isolated slab with 6 metal-atom layers built from bulk P21/c HfO2 in the (001) orientation, 2×1 cell, bare, doped with 1 Y for Hf and 1 interstitial H per 53 Å² cell, dopants in the outermost cation layer / r2SCAN on r2SCAN+rVV10 geometries (remark: not checked against measurements) / Y incorporation energy (sources: bixbyite Y2O3 and H2O, sink: monoclinic HfO2) -1.685 eV per Y / Δ(E_vac,near − E_vac,far) on doping (faces near to and far from the dopants) -0.65 eV